- tetragonal GeVSe (#129), no spin: DFT-r2SCAN mass density 7.00 g cm⁻³, E_coh 3.98 eV per atom, N(E_F) 0.926 per eV per atom
- trigonal YZrOs4 (#164): DFT-PBE mass density 14.87 g cm⁻³, decomposition energy ΔE_d (compound minus competing phases) 8 meV/atom, E_coh 7.67 eV per atom, N(E_F) 0.92 per eV per atom